With DFT-r2SCAN, we obtain for monoclinic Au$_3$GeP$_7$ (P2$_1$/m, #11) an average partial charge on gold by Bader partitioning of -0.16 e, an average partial charge on germanium by Bader partitioning of 0.67 e and an average partial charge on phosphorus by Bader partitioning of -0.03 e.
With DFT-r2SCAN, we obtain for orthorhombic RhPd$_2$Pt$_5$ (Fmmm, #69) an average partial charge on rhodium by Bader partitioning of 0.31 e, an average partial charge on palladium by Bader partitioning of 0.12 e and an average partial charge on platinum by Bader partitioning of -0.11 e.
With r2SCAN+U+rVV10, we obtain for MnPa6Cl15 (Fmm2) an average partial charge on manganese by Bader partitioning of -1.59 e, an average partial charge on protactinium by Bader partitioning of 1.96 e and an average partial charge on chlorine by Bader partitioning of -0.68 e.
Calculations on monoclinic LiNb$_5$O$_8$ (P2$_1$/c, #14) with DFT-r2SCAN yield an average partial charge on lithium by Bader partitioning of 0.91 e, an average partial charge on niobium by Bader partitioning of 1.85 e and an average partial charge on oxygen by Bader partitioning of -1.27 e.